DFT results

| Formula | Symmetry | Case | Functional | Mean density of states in a window of roughly ±0.4 eV centred on EF [states/eV per atom] |
|---|---|---|---|---|
| HfZr3STe7 | P3m1 | Y substituting for Hf, 1 in 4 | r²SCAN+D3(BJ) | 0.196 |
| Ba8Pt5 | Amm2 | neutral Ba vacancy (9-fold site), 26-atom cell | DFT-HSE06 | 0.504 |
| Sn4ZnRu | I4/mcm, #140 | neutral zinc on the ruthenium site (Zn_Ru), 24-atom supercell | r²SCAN+D3(BJ) | 0.392 |
| SrMgCu2Si2 | P-3m1 | - | DFT-HSE06 | 0.340 |